Simulation summary

TaRuB (space group Pmma) by r2SCAN+SOC => density of states within about 0.4 eV of the Fermi level 0.487 states/eV per atom
L10 VRh by HISS => density of states within about 0.4 eV of the Fermi level 0.763 states/eV per atom
ordered CaMg5Al0.5InGa0.5 (space group C2) by DFT (r2SCAN) (remark: doubtful) => density of states within about 0.4 eV of the Fermi level 0.317 states/eV per atom
MgPd2Au5 (space group Pbam), neutral vacant Pd site, calculated in a cell of 32 atoms by hybrid DFT (HSE06) => density of states within about 0.4 eV of the Fermi level 0.233 states/eV per atom